DFT results

## rhombohedral cadmium chloride (space group R3̄m), freestanding sheet, thickness of 2 layers
r2SCAN+D4 results
electron affinity: 3.88 eV

## orthorhombic ordered GeS₀.₅Se₀.₅ (space group Pmc2₁), freestanding sheet, thickness of 2 layers
rev-vdW-DF2 results
remark: doubtful
electron effective mass: 1.70 electron masses

## HfSn2STe5, sheet
DFT (PBEsol) results
mean distance to the nearest neighbour: 2.771 Å
height between the outermost atoms: 3.949 Å
lattice constant a: 3.846 Å
lattice constant b: 21.23 Å
mean distance from Te to its 3 nearest neighbours: 2.927 Å

## magnesium sulfide, film, in (001) orientation,, around 10 angstroms thick, outermost magnesium swapped out for cadmium
DFT (PBE) results
mean distance to the nearest neighbour: 2.616 Å
height between the outermost atoms: 8.194 Å
distance from a replaced site to the nearest atom of the rest of the film: 2.616 Å

## trigonal TiMoN₂ (space group P3̄m1)
r2SCAN+SOC results
mean Fermi velocity: 3.810 10⁵ m/s

## monoclinic RhPd₂(100) surface (space group C2/m), 6.7 Å thick layer
MACE-MPA-0 (machine-learned potential) results
surface energy: 1.66 J/m²

## W2MoSi6 (space group Fmmm), (001) surface, 6.8 Å film
MACE-MPA-0 (machine-learned potential) results
surface energy: 1.96 J/m²

## tetragonal Ti₂CTe₂ (space group I4/mmm)
rev-vdW-DF2 results
lattice constant a: 4.134 Å
lattice constant c: 13.06 Å
density: 5.401 g/cm³
mean distance to the nearest neighbour: 2.380 Å
mean spacing of the layers: 6.530 Å

## rock-salt BaS (space group Fm-3m), Br substituting for S, 1 in 16
DFT (PBEsol) results
lattice constant a: 6.366 Å
mean distance from the doped site to its 6 nearest neighbours: 3.309 Å
change in volume per atom: 0.184 %

## cubic Al₃Ag(111) surface (space group Pm3̄m), 9.3 Å thick layer
DFT (PBE) results
work function: 4.04 eV

## triclinic ZrGe₂Si₃O₁₂ (space group P1)
DFT (PBEsol) results
bulk modulus: 24 GPa

## Th2Cu (space group I4/mcm), neutral Cu interstitial, 24-atom cell, Th-rich
r2SCAN meta-GGA results
formation energy: 1.64 eV

## Ti3Pd5 (space group P4/mmm), Au substituting for Pd (next to 5 Pd and 5 Ti), 1 in 20
vdW-DF results
remark: doubtful: it includes the strain energy of another functional's geometry
substitution energy: 0.26 eV

## trigonal NiCuAl(112̄0) surface (space group P3m1), 5.3 Å thick layer
PET-OMat-S (machine-learned potential) results
surface energy: 1.50 J/m²

## Li2MnO2F (space group Cc), (010) surface, 13.1 Å film
MS2 results
ionization energy: 4.05 eV

## Zn2GeS4 (space group I-42m), (101) surface, 4.7 Å film
DFT (PBE) results
surface energy: 0.34 J/m²

## tetragonal indium(100) surface (space group I4/mmm), 6.7 Å thick layer
DFT (PBEsol) results
work function: 4.08 eV
measured: In (tetragonal, I4/mmm): work function = 4.12 eV

## beta-NaFeO2-type lithium indium diselenide(010) surface, 4.3 Å thick layer
PBEsol+D3 results
ionization energy: 6.28 eV

## orthorhombic chromium sulfide bromide (space group Pmmn), freestanding sheet, thickness of 2 layers
HSE03 results
largest spin moment on one atom: 3.043 μB

## trigonal TiSi₂C₃ (space group P3m1), point defect Hf_{Ti} (site 1 of 2), 1 out of 8
PET-OMat-S (machine-learned potential) results
substitution energy: 0.32 eV

## orthorhombic ordered Cd₀.₂₅Hg₀.₇₅Te (space group Pmm2), point defect Ga_{Hg} (site 1 of 4), 1 out of 12
r2SCAN meta-GGA results
remark: doubtful
substitution energy: 0.01 eV

## orthorhombic ordered Sn₀.₇₅Si₀.₂₅O₂ (space group Cmmm)
PBE0@PBE results
theoretical widest gap near the Fermi level: 3.469 eV
theoretical gap between filled and empty levels: 3.469 eV

## Pt2GeSi (space group Pmc21), (010) surface, 6.0 Å film
WC results
remark: doubtful: it includes the strain energy of another functional's geometry
surface energy: 1.88 J/m²

## epsilon-gallium telluride, point defect P_{Te} (site 1 of 2), 1 out of 16
PBEsol+D3 results
remark: doubtful
net spin moment of the cell: 0.000 μB
largest spin moment on one atom: 0.000 μB

## orthorhombic IrMoO₅(110) surface (space group Amm2), 6.8 Å thick layer
DFT (PBEsol) results
mean distance to the nearest neighbour: 1.793 Å
distance between the film's outermost nuclei: 7.982 Å
shortest distance between two atoms: 1.687 Å

## trigonal Hf₂ZrS₃Se₃ (space group P3m1), point defect Vac_{Hf}× (next to 6 S), vs. pure elements, 36 atoms/cell
rev-vdW-DF2 results
formation energy: 8.64 eV

## rhombohedral Mg₂SnGeO₆ (space group R3)
DFT (PBEsol) results
mean electronic relative permittivity: 4.075
long-wavelength refractive index (mean over directions): 2.019
birefringence (extraordinary less ordinary index): 0.013

## ScAlSb2 (space group R3m), (11-20) surface, 6.7 Å film
DFT (PBE) results
remark: doubtful: the cell's symmetry or starting geometry may have kept it from a lower structure
ionization energy: 4.67 eV

## hexagonal CsBa₂PI₂ (space group P6̄m2), point defect S_{I}, 1 out of 8
DFT-LDA results
net spin moment of the cell: 1 μB
largest spin moment on one atom: 0.168 μB

## hexagonal molybdenum mononitride (space group P6₃/mmc)
DFT-LDA results
lattice constant a: 2.817 Å
lattice constant c: 11.23 Å

## tetragonal ordered Mg₀.₅Zn₀.₅Se (space group P4̄m2)
HSE06@PBE results
theoretical band gap: 2.64 eV

## orthorhombic HfTiCSi (space group Pmn2₁), point defect O_{C}, 12.5% O substitution
MS2 results
density of states within about 0.4 eV of the Fermi level: 0.436 states/eV per atom